DFT results

InTaS2Se2 in P21/c, As substituting for S, 25% As
functional: PBEsol
remark: doubtful: the average over energy may be far from the value at the Fermi level itself, and can even change the other way
DOS within ~0.4 eV of EF: 0.350 states/eV per atom